The (010) surface of GaAlAs2 in Cm (6.0 Å film) was studied in PBEsol, where its surface energy equals 0.7 J/m2.